| Crystal | Symmetry | Functional | Electron effective mass [m_e] |
|---|---|---|---|
| GdHO | F-43m | r2SCAN | 1.50 |
| Y3MnS6 | Cmc2_1, orthorhombic | r2SCAN | 6.30 |
| CaTiS3 | Pnma | r2SCAN | 0.45 |
| Bi2Pd(SeO3)4 | P21/c | r2SCAN | 6.10 |
| Au2Am(SO4)4 | C2/m, monoclinic | r2SCAN | 14.00 |
| Tl2CaO4 | Cmcm, orthorhombic | r2SCAN | 0.21 |
| CrVO2Br2 | Pmm2 | r2SCAN+U+rVV10 | 4.30 |
| Sr2ZnP2 | Ibam, orthorhombic | r2SCAN+rVV10 | 0.66 |
| C12H8CdCl2N2 | C2/c, monoclinic | r2SCAN+rVV10 | 2.30 |
| Ba2ScGaSe5 | Cmc2_1, orthorhombic | r2SCAN+rVV10 | 0.31 |
| InIBr4 | C2/c, monoclinic | r2SCAN+rVV10 | 2.40 |
| LaCmS3 | Pnma, orthorhombic | r2SCAN | 0.50 |
| YWN3 | R3c | r2SCAN | 0.68 |
| glaserite-type K3HoV2O8 | - | r2SCAN | 1.80 |
| MnAs2S4 | C2/m | r2SCAN+rVV10 | 0.45 |
| BaAg2CrS4 | I-42m, tetragonal | r2SCAN | 2.30 |
| Ga2GeTe | I-42d, tetragonal | r2SCAN+rVV10 | 0.06 |
| Pb8Y6OF32 | R-3, rhombohedral | r2SCAN | 7.20 |
| Bi14WO24 | P1, triclinic | r2SCAN | 1.20 |
| hilgardite-type Ba2B5O9Cl | - | r2SCAN | 0.78 |
| RbMoH2Cl8 | P-1, triclinic | r2SCAN+U+rVV10 | 2.80 |
| ordered Cs0.25Rb0.75Au | R-3m, rhombohedral | r2SCAN | 0.27 |
| RbTlGeSeS2 | C2/m, monoclinic | r2SCAN+rVV10 | 1.20 |
| CsTl2IF2 | P21/m | r2SCAN+rVV10 | 0.78 |